Calculated properties

[r2SCAN+rVV10] InGaSe3 (R3m), (10-17) surface (remark: may be polar): surface energy γ = 0.50 J m-2
[DFT (r2SCAN)] RbPtGa6 (P4/mmm), (101) surface: surface energy γ = 0.67 J m-2